Computed values

Compound, Symmetry, Case, Functional, Remark, Highest stable charge state [e]
C, Fd-3m, substitutional Mo, r²SCAN with HSE06 band edges, a charge may not be stable, 2